1. amorphous SiO2 with a free OH density of 1.4 nm⁻², etch step (*O)2SiF2 + HF(g) + NH3(g) → (*O)SiF3 + *OH + NH3(g) (HF breaking the Si-O back bond, with NH3 as the proton's relay; once the site has reacted with 1 HF), reacting Si: initial d(Si-F) = 1.58, 1.58 Å, d(Si-O) = 1.59, 1.61 Å, 1.59 Å bond broken, 1.45 nm² supercell: HSE06-D3(BJ)//r²SCAN+rVV10 with a ωB97M-V cluster correction (remark: not checked against measurements; one patch of a glass that a learned potential made; one site of one small amorphous model; the surface is metastable, as it has a lower form) energy of co-adsorption of both molecules prior to reaction (exothermic negative) -1.20 eV